DFT results

| crystal | symmetry | case | method | remark | result |
|---|---|---|---|---|---|
| Pt2Sn3 | P6_3/mmc | iron atom occupying a platinum lattice site, 8.33% Fe | DFT-r2SCAN | doubtful: differences from other cells or methods may come from unequal k-meshes, smearings or other settings | density of states within about 0.4 eV of the Fermi level 0.296 states/eV per atom |
| BaSr2Au3O6 | C2/m | - | DFT-PBEsol | - | density of states within about 0.4 eV of the Fermi level 1.084 states/eV per atom; highest zone-centre vibration of the computed cell 675.0 cm⁻¹; energy of mixing from BaAuO2 and SrAuO2 in the R-3m structure 1.800 meV/atom |